Q: What does r2SCAN give for MnRb2H5 [P4/mmm] (at T = 300 K)?
A: The lattice thermal conductivity within one 100 nm grain (a) is 1.7 W/(m K), the lattice thermal conductivity within one 100 nm grain (b) is 1.7 W/(m K) and the lattice thermal conductivity within one 100 nm grain (c) is 2.4 W/(m K).

Q: What does HSE06 + SOC give for SnZnLa [P6_3/mmc]?
A: The undoped Seebeck coefficient with scattering by density of states (300 K) is -5 μV/K and the undoped Seebeck coefficient with scattering by density of states (600 K) is -6 μV/K.

Q: What does r2SCAN give for AuPtFe2 [Pmmm]?
A: The quadrupole coupling size (Au) is 109 MHz and the highest NQR line (Au) is 57.0 MHz.

Q: What does r²SCAN+U give for FeV3O8 [Cm]?
A: The rms displacement at 298 K (O, a) is 0.081 Å, the rms displacement at 298 K (O, b) is 0.084 Å and the rms displacement at 298 K (O, c) is 0.084 Å.

Task: estimate the r2SCAN result for GaZnPt2Ca [I-4m2].
Answer: field gradient Vzz (Pt) -21.0 ×10²¹ V/m² and field gradient's asymmetry (Pt) 0.12

Q: What does r2SCAN give for a neutral vanadium vacancy (Vac_V) in V2CrS4 [C2/m] (V-rich) (remark: ends as Cr on V's site beside a vacancy of Cr)?
A: The defect formation energy is 2.90 eV.

Q: What does r²SCAN + SOC give for GeAsTe3 [P-31m] (remark: The undoped crystal's own electrons and holes change the coefficient by 10 μV/K or more up to 10¹⁹ per cm³ at 600 K and up to 10²⁰ at 900 K, and the second set's often at heavier doping and lower temperature too. Those values, of which some even have their sign reversed, hang on the gap, and on giving electrons and holes the same relaxation time. r2SCAN usually makes a gap too narrow. HSE06 gives these bands a gap of 0.53 eV)?
A: The undoped Seebeck coefficient (c, 300 K) is -111 μV/K.

Task: estimate the r2SCAN result for Pd7Sr2 [R-3m].
Answer: universal anisotropy index 0.09

Q: What does r²SCAN+U shifted to the HSE06 gap give for RbCoF3 [Cmcm]?
A: The onset of direct absorption at 1 per μm is 6.03 eV, the calculated onset above band gap is 1.06 eV, the onset of direct absorption at 10 per μm is 7.04 eV, the direct absorption at 589 nm is 0.00 per μm and the efficiency of an ideal solar cell 0.5 μm thick by direct absorption is 0.0 %.

Task: estimate the r2SCAN result for the 197Au Mössbauer spectrum of Ga5Au2Sr [Immm].
Answer: quadrupole splitting (Au) 0.91 mm/s, field gradient Vzz (Au) 8.48 ×10²¹ V/m² and field gradient's asymmetry (Au) 0.30

Q: What does r2SCAN give for the 197Au Mössbauer spectrum of BiAu2Pd6 [C2/m]?
A: The quadrupole splitting (Au) is -0.79 mm/s, the field gradient Vzz (Au) is -6.97 ×10²¹ V/m² and the field gradient's asymmetry (Au) is 0.67.

Task: estimate the r²SCAN with hybrid band edges result for the MoS2 monolayer–a-Nb2O5 interface (remark: a learned potential made the glass; this method failed its lab check).
Answer: electron barrier 0.282 eV

Q: What does r²SCAN with HSE06 band edges give for tin incorporated on the gallium sublattice (Sn_Ga) in GaInZnO4 [R3m] (growth conditions giving the lowest defect formation energy) (remark: further charges may be stable)?
A: The formation energy with Fermi level in mid gap is -0.69 eV.

Q: What does r²SCAN with HSE06 band edges give for sulfur incorporated on the nitrogen sublattice (S_N) in Hf3O3N2 [Cm] (site at 0.82 0 0.06, multiplicity 2, Wyckoff letter a)?
A: The transition level below conduction band (0/-1) is 0.73 eV and the transition level below conduction band (-1/-2) is 0.42 eV.

Q: What does r²SCAN+U shifted to the HSE06 gap give for CaV4O20P4 [P-1]?
A: The direct absorption at 589 nm is 6.3 per μm.

Q: What does r2SCAN give for La5Ge6 [Cmmm]?
A: The calculated band gap is 0.00 eV.